Simulation summary

In3Ir2Sc3 (space group #189), neutral Sc-on-Ir antisite, 24-atom cell, from the pure elements by MS-PBEl (remark: doubtful: it includes the strain energy of another functional's geometry) => E_f 2.13 eV
AsBiRh2 (space group #14), neutral As-on-Bi antisite, 32-atom cell, from the pure elements by HSE06 hybrid DFT (remark: doubtful: it includes the strain energy of another functional's geometry) => E_f 0.07 eV
BaMgO6SrTa (space group #216), neutral Mg-on-Sr antisite, 40-atom cell, from the pure elements by HSE06 hybrid DFT (remark: doubtful: it includes the strain energy of another functional's geometry) => E_f 2.37 eV
AuBiAs (space group P213), neutral Bi interstitial, 24-atom cell, from the pure elements by DFT (PBEsol) => E_f 2.40 eV
Cu11Sb3 (space group Pm), neutral Sb vacancy (site 2 of 3), 28-atom cell, Cu-rich by MACE-MPA-0 (machine-learned potential) => E_f 1.40 eV
Pt2RhZn (space group #139), neutral Pt-on-Zn antisite, 32-atom cell, from the pure elements by MACE-MPA-0 (machine-learned potential) => E_f 0.83 eV
GeLaRu (space group #129), neutral H interstitial, 24-atom cell, from the pure elements by PET-MAD-S 1.6 (machine-learned potential) => E_f -0.65 eV
MgO6Zn5 (space group #115), neutral O self-interstitial, 48-atom cell, from the pure elements by HSE06 hybrid DFT (remark: doubtful: it includes the strain energy of another functional's geometry) => E_f 2.07 eV
SnTe5Tl2 (space group #69), neutral Te-on-Tl antisite (next to 12 Te and 2 Tl), 32-atom cell, from the pure elements by r2SCAN meta-GGA => E_f 2.12 eV
Nb2O8TiZn (space group #3), neutral Nb vacancy (4-fold site), 24-atom cell, from the pure elements by OFR2 (remark: doubtful: it includes the strain energy of another functional's geometry) => E_f 15.84 eV
In4Ga3P6As (space group Cm), neutral Ga-on-In antisite (site 4 of 4), 42-atom cell, from the pure elements by r2SCAN meta-GGA => E_f -0.32 eV
GeLa8S3Se4 (space group #166), neutral La vacancy (next to 3 S and 3 Se), 32-atom cell, from the pure elements by r2SCAN meta-GGA => E_f 2.32 eV
Cr3SiZr2 (space group #194), neutral Zr vacancy, 36-atom cell, from the pure elements by r2SCAN meta-GGA => E_f 3.72 eV
Se10Sn3Ta2 (space group #2), neutral Se vacancy (site 2 of 5), 30-atom cell, from the pure elements by GAM (remark: doubtful: it includes the strain energy of another functional's geometry) => E_f 0.63 eV
At3Cd (space group #5), neutral At vacancy (site 2 of 4), 32-atom cell, Cd-rich by r2SCAN meta-GGA => E_f 0.50 eV
NaAg3HfS4 (space group P-43m), neutral Ag-on-S antisite, 36-atom cell, from the pure elements by DFT (PBEsol) => E_f 4.27 eV
NbPV (space group #157), neutral Nb vacancy, 27-atom cell, from the pure elements by TM (remark: doubtful: it includes the strain energy of another functional's geometry) => E_f 3.41 eV
TaV5C6 (space group C2/m), neutral V vacancy (site 3 of 3), 36-atom cell, from the pure elements by r2SCAN meta-GGA => E_f 4.67 eV
CoCuO3 (space group R-3), neutral Co-on-Cu antisite, 40-atom cell, from the pure elements by DFT-LDA (remark: doubtful: it includes the strain energy of another functional's geometry) => E_f -1.06 eV
B4InN4P (space group #160), neutral B vacancy (site 1 of 4), 40-atom cell, from the pure elements by WC (remark: doubtful: it includes the strain energy of another functional's geometry) => E_f 2.14 eV
Ba2Se5Si (space group #8), neutral Se-on-Si antisite, 32-atom cell, from the pure elements by r2SCAN meta-GGA (remark: doubtful: the cell, or its vacuum, may be too small for this result) => E_f 2.85 eV
In4MnS8Sn (space group #160), neutral S vacancy (next to 3 In and 1 Sn), 28-atom cell, from the pure elements by r2SCAN meta-GGA (remark: not the ground state; doubtful) => E_f 2.00 eV
C2MoTa (space group #174), neutral Ta vacancy (site 2 of 3), 36-atom cell, from the pure elements by SCAN (remark: doubtful: it includes the strain energy of another functional's geometry) => E_f 7.38 eV
AgCu8Se6 (space group R-3), neutral Cu interstitial, 30-atom cell, from the pure elements by HSE06 hybrid DFT (remark: doubtful: it includes the strain energy of another functional's geometry) => E_f -0.20 eV
GeSi11 (space group #42), neutral Si vacancy (site 5 of 8), 36-atom cell, Ge-rich by DFT (PBEsol) => E_f 3.38 eV
As5Cu6Sr2 (space group #139), neutral Sr self-interstitial, 26-atom cell, from the pure elements by DFT (PBEsol) => E_f 1.77 eV
As5In8N3 (space group #119), neutral N vacancy (site 1 of 2), 32-atom cell, from the pure elements by AM05 (remark: doubtful: it includes the strain energy of another functional's geometry) => E_f 0.64 eV
CdPb4S5 (space group #71), neutral Pb-on-S antisite (site 1 of 3), 30-atom cell, from the pure elements by MACE-MPA-0 (machine-learned potential) => E_f 2.63 eV
COZr6 (space group #155), neutral C self-interstitial, 32-atom cell, from the pure elements by PET-OMAD-S (machine-learned potential) => E_f -2.16 eV
PdRu3Ti8 (space group #123), neutral Ti-on-Ru antisite (site 2 of 2), 48-atom cell, from the pure elements by DFT (PBEsol) => E_f 2.00 eV
Mn3Al4 (space group I4/mmm), neutral Al vacancy (next to 8 Al and 6 Mn), 35-atom cell, Al-rich by SOGGA (remark: doubtful: it includes the strain energy of another functional's geometry) => E_f 2.12 eV
O6PbSn2Sr (space group #44), neutral Sn vacancy, 30-atom cell, from the pure elements by HSE06 hybrid DFT => E_f 7.05 eV